Calculated properties

Mg7PbS4Se2Te2 [I4mm, no. 107] by DFT-PBEsol → hole mass (harmonic mean over directions) 0.177 m_e, energy of mixing from Pb4S2SeTe and Mg4S2SeTe in the P4mm structure 40.45 meV/atom
Sn2NiF6 [P-3, no. 147], freestanding sheet, 1L by rVV10 → hole mass (harmonic mean over directions) 4.315 m_e, largest spin moment on one atom 1.680 μB
Zn3CdGe4N8 [P1] by DFT-PBEsol → hole mass (harmonic mean over directions) 0.513 m_e, energy of mixing from ZnGeN2 and CdGeN2 in the Pna21 structure 15.00 meV/atom
Sn2SeSC2N2F2 [Pmn21, no. 31] by rev-vdW-DF2 (remark: doubtful) → hole mass (harmonic mean over directions) 1.156 m_e
RbLi2BiCl6 [R-3, no. 148] by BLYP+D3(BJ) → hole mass (harmonic mean over directions) 3.081 m_e
Cu2CaSiTe4 [Fmm2, no. 42] by DFT-PBEsol (remark: doubtful) → hole mass (harmonic mean over directions) 0.475 m_e
SrMg2P2O8 [P-3, no. 147] by HSE12s (remark: doubtful) → hole mass (harmonic mean over directions) 4.668 m_e
CrS2 [R3m, no. 160], freestanding sheet, 1L by DFT (LDA) → hole mass (harmonic mean over directions) 0.886 m_e
CsLiTeBr2Cl4 [C2, no. 5] by DFT-PBEsol (remark: doubtful) → hole mass (harmonic mean over directions) 4.365 m_e
CaLaPTe [R3m, no. 160] by DFT-PBEsol → hole mass (harmonic mean over directions) 0.365 m_e, shear modulus (Hill average) 32.66 GPa, Young's modulus (Hill average) 81.73 GPa, elastic constant C11 99.27 GPa, elastic constant C12 30.47 GPa
Pb2CdSTe2 [P-3m1, no. 164] by MS1 → hole mass (harmonic mean over directions) 0.569 m_e
Li2CaBr4 [C2/m, no. 12] by DFT-PBEsol → hole mass (harmonic mean over directions) 1.020 m_e, shear modulus (Hill average) 6.14 GPa, Young's modulus (Hill average) 15.80 GPa, Poisson's ratio (Hill average) 0.286, longitudinal speed of sound in a polycrystal 2.536 km/s
Ir2I5Br [Cm] by rVV10 (remark: doubtful) → hole mass (harmonic mean over directions) 1.891 m_e
SnO [Pca21] by EV93 → hole mass (harmonic mean over directions) 0.859 m_e
MgPbBr4 [P2/m] by DFT (LDA) → hole mass (harmonic mean over directions) 0.984 m_e
K4H4SeS3 [P1, no. 1] by DFT-PBEsol (remark: doubtful) → hole mass (harmonic mean over directions) 3.763 m_e
CsKNH5 [Cm, no. 8] by DFT-r2SCAN (remark: doubtful) → hole mass (harmonic mean over directions) 7.279 m_e
RhAsP [P21/c, no. 14] by rev-vdW-DF2 → hole mass (harmonic mean over directions) 0.238 m_e
Cs2CeI3Br3 [P1, no. 1] by SOGGA (remark: doubtful) → hole mass (harmonic mean over directions) 1.338 m_e
MgZnSc4Se8 [F-43m] by DFT (LDA) → hole mass (harmonic mean over directions) 0.325 m_e
BaSr5N3H3 [P31m, no. 157] by DFT-PBEsol (remark: doubtful) → hole mass (harmonic mean over directions) 2.836 m_e
Mg2VI6 [C2/m, no. 12], freestanding sheet, 1L by rVV10 (remark: doubtful) → hole mass (harmonic mean over directions) 3.990 m_e
rhombohedral BaTiO3 [R3m] by mBJ (remark: doubtful) → hole mass (harmonic mean over directions) 2.034 m_e
Rb2H2Te [C2/c] by r2SCAN+D3(BJ)-ATM+SOC (remark: doubtful) → hole mass (harmonic mean over directions) 3.841 m_e
Al2SiTe [I-42d, no. 122] by DFT-r2SCAN → hole mass (harmonic mean over directions) 0.271 m_e
Mn2Ta2O7 [C2/m, no. 12] by DFT-PBEsol (remark: not the ground state) → hole mass (harmonic mean over directions) 1.673 m_e, largest spin moment on one atom 4.162 μB
InPbClI2 [Cmcm, no. 63] by rVV10 → hole mass (harmonic mean over directions) 0.596 m_e, shear modulus (Hill average) 8.11 GPa, Young's modulus (Hill average) 21.74 GPa, Poisson's ratio (Hill average) 0.340
ZnScAlSnN4 [Pm, no. 6] by DFT (LDA) → hole mass (harmonic mean over directions) 0.488 m_e
Mg2Zn3S2Te3 [R3m, no. 160] by DFT (LDA) → hole mass (harmonic mean over directions) 0.283 m_e
Y2SSe2 [Immm, no. 71] by mBEEF → hole mass (harmonic mean over directions) 0.488 m_e
B-V2O5 [C2/c] by DFT-PBEsol → hole mass (harmonic mean over directions) 1.786 m_e
Hf2Zr2SnS10 [C2/m, no. 12] by DFT (LDA) → hole mass (harmonic mean over directions) 0.864 m_e